DFT results

Task: estimate the hybrid DFT (HSE06) result for K2BaO2 (P-3m1).
Answer: theoretical E_gap 3.76 eV

Task: estimate the DFT (r2SCAN) result for Al2 Ni1 Pt1 (P21, #4).
Answer: crystallographic density D_x 9.56 g/cm3, formation energy with respect to competing phases 27 meV per atom, cohesive energy (E_coh) 5.24 eV atom⁻¹ and N(E_F) 0.21 per eV per atom

Q: What does ΔSCF r2SCAN with transition dipole from the orbitals give for the NV⁻ center in 3C-SiC with three Ge cap atoms under (−2, −2, +1.2)% strain?
A: The τ_rad is 37.1 ns.

Q: What does hybrid DFT (HSE06) give for Bi1 Cd1 Cl1 O2 (P21/m, #11)?
A: The theoretical minimum direct energy gap is 4.17 eV.

Task: estimate the DFT (r2SCAN) result for cubic CaSiO3 perovskite.
Answer: magnetic moment 0.00 μ_B/atom

Task: estimate the DFT (r2SCAN) result for Cu9 K2 S6 (C2, #5).
Answer: V/N 16.9 Å³/atom

Q: What does B3LYP-D3(BJ) saddle energies with OrbMol vibrations in transition-state theory and a hole-coating simulation give for GeF(OEt)3, 200 °C?
A: The log10 of the precursor exposure needed to coat the hole, in Pa·s is 5.90 and the log₁₀ of the coated fraction of the slower-reacting surface is -0.85.

Q: What does r2SCAN+rVV10 give for I1 La1 O3 Pb2 (Pmma, #51)?
A: The theoretical E_gap is 2.51 eV.

Q: What does DFT (r2SCAN) give for Ba1 Li2 Pt2 (I4/mmm, #139)?
A: The crystallographic density D_x is 8.64 g/cm3, the formation energy with respect to competing phases is 63 meV per atom, the cohesive energy (E_coh) is 3.93 eV atom⁻¹ and the N(E_F) is 0.14 per eV per atom.

Q: What does r2SCAN+rVV10 give for Cs2AgSbCl6 double perovskite (Fm-3m, #225)?
A: The magnetic moment is 0.00 μ_B/atom.

Task: estimate the hybrid DFT (HSE06) result for Ga10 Lu5 O24 Sc1 (I-4c2, #120).
Answer: theoretical minimum direct energy gap 5.25 eV

Task: estimate the LDA (rigid bands) result for H|Ge1Si1|F at +1% strain with 6×10¹² holes per cm².
Answer: ΔE_g (Stark) -7 meV

Task: estimate the PBEsol result for Si: silicon with 1 B and 1 F added, and 3 Si removed, in charge state −1, structure 76610e.
Answer: E − E_start -0.56 eV

Task: estimate the r2SCAN+rVV10 result for tetragonal GeO2.
Answer: B_0 259 GPa
Experiment gives it a bulk modulus of 265 GPa (rutile type, K' fixed at 4, high-pressure X-ray diffraction).

Q: What does the study of doping limits (r2SCAN+rVV10, against HSE06's band edges) give for Mg4TeSe2S (P-4m2)?
A: The n-type doping limit (E_CBM − E_F) is -0.52 eV and the p-type Fermi-level pinning energy above the valence-band maximum is 0.09 eV.

Q: What does PBEsol with the dimer method give for the Al primary knock-on atom in AlAs strained by −0.3%?
A: The E_a (return) is 0.555 eV.